Calculated properties

The reaction O(surface) + F2(g) → 2 F(surface) + 1/2 O2(g) on initially bare monoclinic HfO2(-111), after replacing 1.5 O per nm² by 2 F each (1.31 nm² cell) was studied in rev-vdW-DF2//r²SCAN+rVV10 (remark: not checked against measurements), where its avg. reaction energy, zero to current coverage equals -5.31 eV.